Relaxed structures from a DFT study of interstitial Zn at the Sb core of the 30° Shockley partial in AlSb (F-43m)

They can include metastable forms and reference structures, such as a clean host or a free molecule. Learned potentials proposed many of the starting structures, and made any amorphous part.

The defect in the dipole's cell (Al288Sb288Zn, charge +2), relaxed in r2SCAN:
577
Lattice="23.3494 -21.4254 1.0394 22.1577 21.4254 -0.9375 0 0 17.4789" pbc="T T T"
Sb 13.612 10.253 -0.4
Al 16.155 11.133 -0.262
Al 31.283 11.128 -0.336
Sb 18.732 6.688 -0.211
Sb 26.308 6.666 -0.179
Al 28.822 7.546 -0.24
Al 21.263 7.566 -0.176
Sb 21.229 10.239 -0.19
Sb 28.784 10.22 -0.243
Al 23.752 11.123 -0.186
Sb 16.183 13.813 -0.234
Al 18.721 14.698 -0.156
Al 26.266 14.688 -0.18
Al 18.807 4.02 -0.14
Al 26.387 3.994 -0.119
Sb 23.752 13.798 -0.145
Sb 18.789 17.374 -0.063
Sb 26.297 17.364 -0.091
Al 24.007 0.436 0.039
Al 16.581 0.472 0.04
Al 21.325 18.284 -0.036
Sb 14.124 -0.476 0.129
Al 14.149 -3.149 0.282
Al 29.274 -3.118 0.253
Sb 31.912 -7.559 0.421
Sb 34.465 -3.91 0.415
Al 11.671 -6.881 0.49
Al 34.445 -6.613 0.523
Sb 11.73 -4.249 0.481
Sb 9.129 -7.639 0.639
Al 6.635 -3.14 0.771
Al 37.025 -3.068 0.91
Sb 6.69 -0.451 0.933
Al 4.238 0.493 1.046
Sb 44.898 -0.462 1.167
Al 42.397 0.446 1.232
Sb 4.605 3.146 1.32
Sb 37.193 -0.407 1.367
Al 7.169 4.022 1.391
Sb 7.236 6.697 1.494
Al 37.579 4.069 1.615
Sb 37.622 6.735 1.65
Al 9.787 7.555 1.7
Sb 12.44 3.087 1.823
Sb 35.072 3.255 1.808
Al 32.582 7.604 1.8
Sb 32.562 10.27 1.824
Al 12.344 11.175 1.761
Al 14.971 4.016 1.948
Sb 14.912 6.689 1.867
Sb 30.091 6.673 1.937
Sb 17.43 10.248 1.936
Al 27.525 11.108 1.948
Sb 10.431 -0.64 1.992
Al 30.159 3.995 2.003
Sb 22.527 6.673 2.017
Al 17.451 7.573 1.959
Al 25.048 7.554 2.006
Sb 25.009 10.228 1.996
Al 19.963 11.131 1.993
Sb 19.976 13.807 2.032
Sb 27.514 13.782 1.988
Al 22.501 14.699 2.049
Sb 32.741 -0.455 2.118
Sb 20.079 3.119 2.067
Sb 27.652 3.105 2.069
Al 22.604 4.001 2.081
Sb 22.556 17.375 2.143
Al 25.074 18.286 2.118
Sb 25.305 -0.459 2.218
Al 27.818 0.433 2.18
Al 12.824 0.468 2.237
Al 20.249 0.455 2.24
Sb 17.736 -0.441 2.285
Sb 20.401 -18.299 2.395
Al 22.918 -17.391 2.358
Sb 22.992 -14.716 2.44
Al 23 -6.688 2.448
Sb 22.934 -4.016 2.37
Al 17.887 -3.107 2.39
Al 25.459 -3.128 2.38
Al 17.975 -13.814 2.505
Al 25.519 -13.823 2.451
Sb 17.982 -11.138 2.528
Sb 25.548 -11.146 2.481
Al 20.501 -10.254 2.482
Al 28.081 -10.259 2.529
Sb 20.476 -7.579 2.46
Sb 28.074 -7.582 2.499
Al 15.429 -6.707 2.532
Sb 15.385 -4.035 2.478
Sb 30.566 -4.011 2.48
Al 10.345 -3.261 2.509
Al 33.093 -3.079 2.532
Al 30.608 -6.688 2.581
Al 35.055 0.714 2.619
Sb 33.166 -11.176 2.689
Al 12.924 -10.305 2.661
Sb 12.934 -7.634 2.695
Sb 35.716 -7.555 2.74
Al 7.861 -6.765 2.831
Sb 7.872 -4.099 2.916
Al 38.265 -6.7 2.98
Al 8.145 0.475 3.002
Sb 38.324 -4.022 3.07
Al 40.885 -3.144 3.17
Sb 3.077 -0.459 3.239
Al 0.581 0.46 3.302
Sb 41.151 -0.475 3.399
Al 38.653 0.394 3.503
Sb 8.496 3.093 3.56
Sb 38.804 3.098 3.75
Al 11.071 3.924 3.937
Sb 11.074 6.623 3.916
Al 36.367 7.582 3.857
Al 33.868 4.167 4.004
Sb 33.826 6.811 3.992
Al 13.61 7.559 4.028
Sb 13.612 10.252 3.971
Al 31.298 11.12 4.022
Al 28.83 7.559 4.125
Sb 28.789 10.234 4.125
Al 16.152 11.139 4.109
Sb 16.173 13.821 4.14
Sb 16.257 3.122 4.177
Sb 31.425 3.102 4.175
Al 18.798 4.006 4.233
Al 26.389 3.995 4.248
Sb 18.725 6.678 4.16
Sb 26.317 6.669 4.188
Al 21.257 7.561 4.195
Sb 21.23 10.236 4.179
Al 23.754 11.124 4.184
Sb 23.762 13.802 4.222
Al 18.712 14.7 4.219
Al 26.278 14.697 4.187
Al 31.523 0.405 4.329
Sb 23.876 3.108 4.274
Sb 18.77 17.375 4.319
Sb 26.333 17.377 4.272
Al 21.303 18.282 4.34
Sb 21.54 -0.452 4.413
Sb 29.021 -0.463 4.411
Al 24.049 0.44 4.395
Al 16.416 0.464 4.429
Sb 24.163 -18.289 4.538
Al 21.683 -3.118 4.549
Al 19.146 -17.405 4.597
Al 26.696 -17.381 4.551
Sb 26.779 -14.707 4.64
Al 21.733 -13.827 4.633
Sb 24.263 -7.581 4.641
Sb 19.163 -4.028 4.562
Sb 26.733 -4.024 4.587
Al 14.111 -3.093 4.62
Al 29.261 -3.124 4.63
Sb 13.873 -0.439 4.561
Sb 19.216 -14.724 4.672
Al 29.317 -13.819 4.708
Sb 21.755 -11.148 4.664
Sb 29.36 -11.139 4.728
Al 16.737 -10.271 4.729
Al 24.28 -10.257 4.663
Sb 16.709 -7.593 4.693
Al 19.231 -6.701 4.653
Al 26.794 -6.697 4.67
Sb 14.227 -11.174 4.802
Al 31.9 -10.249 4.848
Sb 31.918 -7.556 4.79
Al 11.588 -6.743 4.829
Sb 34.484 -3.908 4.78
Al 34.453 -6.612 4.89
Sb 11.549 -3.976 4.859
Sb 9.101 -7.629 5.017
Al 6.689 -3.14 5.141
Sb 6.969 -0.465 5.242
Al 35.116 0.713 5.232
Al 37.066 -3.101 5.259
Al 4.433 0.463 5.377
Sb 44.819 -0.461 5.563
Al 42.319 0.448 5.64
Sb 37.431 -0.475 5.716
Sb 4.636 3.132 5.679
Al 7.188 4.013 5.742
Sb 7.247 6.691 5.851
Al 37.607 4.071 5.955
Sb 37.632 6.737 6.024
Sb 35.116 3.232 6.133
Al 9.793 7.554 6.063
Al 12.344 11.177 6.13
Sb 12.398 3.066 6.215
Sb 14.9 6.67 6.242
Al 32.578 7.606 6.206
Sb 32.541 10.279 6.214
Al 14.95 3.991 6.331
Al 30.15 4 6.341
Sb 30.083 6.679 6.307
Al 17.442 7.562 6.33
Sb 17.427 10.239 6.302
Al 27.523 11.102 6.323
Sb 20.082 3.116 6.435
Sb 27.644 3.106 6.439
Al 22.608 3.998 6.45
Sb 22.528 6.67 6.385
Al 25.049 7.551 6.373
Sb 25.008 10.224 6.365
Al 19.962 11.125 6.361
Sb 19.98 13.801 6.396
Sb 27.5 13.774 6.364
Al 22.505 14.697 6.414
Sb 32.962 -0.394 6.472
Sb 22.563 17.374 6.5
Al 25.08 18.291 6.472
Sb 25.273 -0.462 6.61
Sb 17.757 -0.438 6.592
Al 27.775 0.434 6.582
Al 20.278 0.451 6.576
Al 22.906 -17.39 6.732
Sb 20.384 -18.298 6.77
Sb 22.987 -14.714 6.812
Al 25.513 -13.814 6.823
Sb 20.479 -7.581 6.841
Al 23.002 -6.691 6.822
Sb 15.428 -4.007 6.829
Sb 22.931 -4.018 6.75
Sb 30.592 -3.989 6.844
Al 18.019 -3.082 6.758
Al 25.456 -3.13 6.754
Al 12.662 0.459 6.799
Al 17.983 -13.815 6.872
Sb 17.989 -11.14 6.907
Sb 25.549 -11.138 6.851
Al 20.507 -10.257 6.856
Al 28.084 -10.25 6.902
Sb 28.084 -7.571 6.869
Al 15.489 -6.754 6.902
Al 30.621 -6.671 6.949
Al 33.125 -3.044 6.89
Al 12.937 -10.459 7.008
Sb 12.924 -7.705 7.014
Zn 12.929 -5.025 6.977
Sb 33.168 -11.177 7.057
Sb 35.712 -7.553 7.113
Al 7.842 -6.772 7.225
Al 10.31 -3.233 7.207
Sb 7.834 -4.114 7.318
Al 38.259 -6.696 7.362
Sb 38.305 -4.016 7.468
Sb 3.122 -0.451 7.532
Al 40.864 -3.134 7.553
Al 0.62 0.461 7.617
Al 7.979 0.503 7.557
Sb 10.366 -0.629 7.81
Sb 41.057 -0.458 7.822
Al 38.551 0.47 7.964
Sb 8.46 3.122 7.952
Sb 38.787 3.145 8.136
Al 36.363 7.591 8.228
Al 11.051 3.938 8.326
Al 33.868 4.046 8.348
Sb 11.064 6.632 8.29
Sb 13.612 10.252 8.339
Sb 33.851 6.723 8.356
Al 13.605 7.561 8.399
Al 31.285 11.126 8.424
Sb 16.28 3.123 8.545
Sb 31.39 3.131 8.533
Sb 18.732 6.687 8.528
Al 28.823 7.547 8.503
Sb 21.229 10.238 8.549
Sb 28.784 10.222 8.498
Al 16.155 11.133 8.477
Sb 16.183 13.813 8.505
Al 31.609 0.467 8.615
Sb 23.872 3.106 8.648
Al 18.808 4.018 8.602
Al 26.388 3.994 8.621
Sb 26.308 6.667 8.561
Al 21.262 7.565 8.564
Al 23.752 11.122 8.554
Sb 23.749 13.797 8.594
Al 18.721 14.698 8.583
Al 26.261 14.689 8.563
Sb 26.285 17.364 8.645
Sb 29.1 -0.452 8.745
Sb 18.789 17.374 8.676
Al 21.324 18.284 8.704
Sb 21.493 -0.45 8.8
Al 24.01 0.436 8.779
Al 16.588 0.474 8.797
Sb 24.173 -18.289 8.898
Al 26.707 -17.384 8.908
Al 21.67 -3.117 8.923
Sb 14.12 -0.453 8.87
Al 19.146 -17.399 8.976
Sb 19.215 -14.719 9.047
Sb 26.783 -14.709 9
Al 21.733 -13.825 9.007
Sb 21.759 -11.147 9.038
Al 24.284 -10.254 9.035
Sb 24.27 -7.578 9.012
Al 19.217 -6.699 9.023
Al 26.8 -6.689 9.039
Sb 19.148 -4.022 8.977
Sb 26.745 -4.015 8.955
Al 29.276 -3.118 8.993
Al 29.324 -13.831 9.072
Sb 29.36 -11.147 9.095
Al 16.725 -10.27 9.098
Sb 16.693 -7.588 9.114
Al 14.176 -3.111 9.084
Sb 14.205 -11.149 9.219
Al 31.899 -10.253 9.217
Sb 31.913 -7.56 9.161
Sb 34.465 -3.91 9.155
Al 11.657 -6.903 9.29
Al 34.445 -6.613 9.263
Sb 11.701 -4.216 9.282
Sb 9.112 -7.637 9.383
Al 6.617 -3.136 9.519
Al 37.026 -3.068 9.65
Sb 6.691 -0.45 9.675
Al 4.236 0.494 9.787
Sb 44.899 -0.462 9.907
Al 42.398 0.446 9.972
Sb 37.194 -0.407 10.107
Sb 4.606 3.147 10.06
Al 7.17 4.019 10.133
Sb 7.236 6.696 10.234
Al 37.579 4.07 10.355
Sb 37.622 6.736 10.398
Al 9.787 7.554 10.442
Sb 35.072 3.255 10.549
Al 32.582 7.605 10.547
Al 12.344 11.175 10.5
Sb 12.442 3.083 10.565
Sb 14.912 6.688 10.607
Sb 32.562 10.271 10.577
Sb 10.44 -0.646 10.728
Al 14.972 4.015 10.694
Al 30.159 3.995 10.743
Sb 30.091 6.673 10.678
Al 17.451 7.573 10.7
Al 25.048 7.554 10.747
Sb 17.43 10.248 10.675
Sb 25.009 10.228 10.735
Al 19.963 11.13 10.732
Al 27.525 11.108 10.694
Sb 27.511 13.782 10.727
Sb 20.08 3.119 10.809
Sb 27.653 3.105 10.809
Al 22.605 4.002 10.821
Sb 22.527 6.673 10.757
Sb 19.976 13.806 10.771
Al 22.5 14.699 10.79
Sb 32.741 -0.455 10.858
Al 27.818 0.433 10.92
Sb 22.554 17.374 10.883
Al 25.071 18.286 10.86
Sb 25.305 -0.458 10.959
Sb 17.737 -0.441 11.037
Al 12.829 0.467 11.005
Al 20.25 0.455 10.986
Sb 20.401 -18.299 11.135
Al 22.918 -17.391 11.098
Sb 22.935 -4.015 11.117
Al 25.46 -3.127 11.12
Sb 22.992 -14.715 11.181
Al 17.975 -13.813 11.244
Al 25.518 -13.822 11.191
Sb 25.548 -11.146 11.222
Al 20.501 -10.254 11.224
Sb 20.477 -7.578 11.209
Sb 28.074 -7.582 11.239
Al 23 -6.688 11.187
Sb 30.566 -4.011 11.22
Al 17.891 -3.106 11.153
Sb 17.982 -11.138 11.276
Al 28.08 -10.258 11.269
Al 15.429 -6.713 11.305
Al 30.608 -6.688 11.321
Sb 15.392 -4.039 11.252
Al 33.094 -3.079 11.272
Sb 33.166 -11.177 11.429
Al 12.925 -10.305 11.427
Al 10.336 -3.223 11.444
Al 35.056 0.714 11.357
Sb 12.933 -7.635 11.471
Sb 35.716 -7.555 11.48
Al 7.859 -6.765 11.596
Sb 7.856 -4.099 11.648
Al 38.266 -6.701 11.72
Al 8.145 0.47 11.748
Sb 38.325 -4.023 11.81
Al 40.886 -3.144 11.91
Sb 3.077 -0.459 11.98
Al 0.581 0.46 12.042
Sb 41.151 -0.475 12.138
Al 38.653 0.396 12.242
Sb 8.501 3.089 12.3
Sb 38.803 3.099 12.49
Al 36.364 7.598 12.601
Al 11.076 3.921 12.683
Al 33.867 4.17 12.744
Sb 11.074 6.621 12.655
Sb 33.827 6.812 12.736
Sb 13.612 10.251 12.71
Al 13.61 7.559 12.768
Al 16.152 11.138 12.849
Al 31.299 11.128 12.782
Sb 16.259 3.122 12.919
Sb 31.425 3.102 12.915
Sb 18.726 6.68 12.899
Sb 26.317 6.669 12.928
Al 21.257 7.562 12.935
Al 28.83 7.56 12.868
Sb 21.229 10.237 12.918
Sb 28.791 10.234 12.866
Al 23.753 11.125 12.924
Sb 16.173 13.821 12.88
Al 26.279 14.695 12.931
Sb 23.877 3.109 13.014
Al 18.798 4.008 12.975
Al 26.389 3.995 12.988
Sb 23.762 13.802 12.962
Al 18.712 14.699 12.959
Sb 26.331 17.375 13.012
Al 24.048 0.441 13.135
Al 31.522 0.405 13.068
Sb 18.77 17.375 13.06
Al 21.304 18.282 13.082
Sb 21.542 -0.451 13.157
Sb 29.02 -0.462 13.15
Al 16.415 0.464 13.189
Sb 24.163 -18.289 13.278
Al 19.145 -17.403 13.336
Al 26.696 -17.381 13.292
Sb 19.157 -4.017 13.326
Sb 26.732 -4.023 13.328
Al 21.671 -3.119 13.291
Sb 13.884 -0.459 13.307
Sb 19.214 -14.721 13.413
Sb 26.779 -14.707 13.38
Al 21.732 -13.825 13.374
Al 29.317 -13.82 13.448
Sb 21.752 -11.146 13.407
Al 24.277 -10.256 13.403
Sb 24.261 -7.58 13.382
Al 19.218 -6.689 13.393
Al 26.792 -6.696 13.41
Al 14.103 -3.122 13.418
Al 29.26 -3.124 13.37
Sb 29.359 -11.139 13.467
Al 16.722 -10.263 13.471
Sb 16.706 -7.589 13.466
Sb 31.917 -7.556 13.53
Sb 34.484 -3.908 13.52
Sb 14.217 -11.167 13.57
Al 31.9 -10.249 13.588
Al 11.611 -6.706 13.629
Al 34.452 -6.612 13.629
Sb 11.601 -4.005 13.639
Sb 9.122 -7.626 13.757
Al 6.689 -3.148 13.891
Al 37.066 -3.101 13.998
Sb 6.971 -0.47 13.986
Al 35.115 0.713 13.973
Al 4.435 0.462 14.117
Sb 44.818 -0.462 14.302
Al 42.319 0.449 14.379
Sb 4.636 3.131 14.418
Sb 37.431 -0.475 14.455
Al 7.189 4.011 14.482
Sb 7.248 6.69 14.59
Al 37.605 4.075 14.694
Sb 37.629 6.739 14.764
Al 9.793 7.554 14.802
Sb 35.116 3.231 14.872
Al 32.575 7.618 14.946
Al 12.344 11.177 14.869
Sb 12.4 3.058 14.957
Sb 14.9 6.67 14.982
Sb 30.085 6.678 15.046
Sb 17.427 10.24 15.042
Sb 32.562 10.279 14.954
Al 14.948 3.991 15.07
Al 30.148 4.001 15.08
Sb 22.529 6.673 15.124
Al 17.441 7.563 15.069
Al 25.05 7.553 15.112
Sb 25.008 10.226 15.104
Al 19.962 11.125 15.1
Al 27.523 11.105 15.062
Sb 19.98 13.801 15.136
Sb 27.508 13.776 15.103
Sb 32.961 -0.395 15.211
Sb 20.086 3.119 15.175
Sb 27.644 3.106 15.179
Al 22.609 4.002 15.189
Al 22.505 14.697 15.154
Sb 22.566 17.374 15.242
Al 25.085 18.29 15.216
Sb 17.767 -0.449 15.331
Al 27.774 0.433 15.321
Al 20.27 0.454 15.315
Sb 25.273 -0.462 15.35
Sb 20.383 -18.297 15.509
Al 22.905 -17.389 15.472
Sb 22.928 -4.016 15.49
Al 17.889 -3.117 15.495
Al 25.451 -3.13 15.493
Al 12.663 0.446 15.544
Sb 22.986 -14.713 15.552
Al 17.979 -13.809 15.612
Al 25.512 -13.813 15.563
Sb 17.981 -11.136 15.647
Sb 25.548 -11.137 15.591
Al 20.498 -10.25 15.596
Al 28.082 -10.25 15.641
Sb 20.473 -7.575 15.581
Sb 28.083 -7.571 15.608
Al 15.426 -6.71 15.643
Al 22.995 -6.688 15.561
Sb 15.388 -4.037 15.573
Sb 30.591 -3.989 15.583
Al 33.124 -3.044 15.629
Al 12.929 -10.304 15.748
Sb 12.928 -7.639 15.744
Al 30.62 -6.671 15.688
Sb 33.168 -11.177 15.796
Sb 35.712 -7.553 15.852
Al 10.358 -3.268 15.933
Al 7.854 -6.77 15.962
Al 38.258 -6.696 16.101
Sb 7.858 -4.109 16.055
Sb 38.305 -4.016 16.207
Al 40.864 -3.134 16.293
Sb 3.122 -0.452 16.271
Al 7.993 0.501 16.3
Al 0.62 0.461 16.356
Sb 10.365 -0.65 16.544
Sb 41.056 -0.458 16.561
Al 38.55 0.471 16.703
Sb 8.459 3.123 16.692
Sb 38.786 3.146 16.874
Sb 11.065 6.633 17.028
Al 36.36 7.605 16.965
Al 11.05 3.939 17.06
Al 33.867 4.048 17.086
Sb 33.851 6.722 17.091
Al 13.605 7.562 17.138
Sb 16.28 3.123 17.282
Sb 31.39 3.131 17.272
Al 31.608 0.467 17.354
Sb 23.872 3.106 17.387
Sb 21.493 -0.45 17.536
Sb 29.099 -0.452 17.484
Sb 24.173 -18.289 17.637
Al 26.707 -17.384 17.647
Al 19.145 -17.397 17.715
Sb 26.784 -14.709 17.739
Al 21.732 -13.823 17.746
Sb 19.137 -4.013 17.692
Sb 26.744 -4.015 17.694
Al 21.655 -3.118 17.66
Sb 19.213 -14.717 17.785
Al 29.324 -13.831 17.81
Sb 21.757 -11.145 17.774
Sb 29.361 -11.147 17.834
Al 16.709 -10.262 17.837
Al 24.281 -10.253 17.774
Sb 16.687 -7.585 17.823
Sb 24.268 -7.578 17.75
Al 19.203 -6.687 17.761
Al 26.798 -6.69 17.778
Sb 14.192 -11.144 17.932
Al 31.899 -10.253 17.956
